Simulation summary

PBE+D3 gives Cs2Pb2I3ClBr2 (space group Fmmm) a hole mass (harmonic mean over directions) of 0.131 m_e and a highest zone-centre vibration of the computed cell of 179.2 cm⁻¹.
DFT-r2SCAN gives Sn5SiC6 (space group P31m) a hole mass (harmonic mean over directions) of 0.352 m_e, a shear modulus (Hill average) of 106.0 GPa, a Young's modulus (Hill average) of 257.6 GPa, a highest zone-centre vibration of the computed cell of 740.1 cm⁻¹ and an energy of mixing from SiC and SnC in the P63mc structure of 27.94 meV/atom.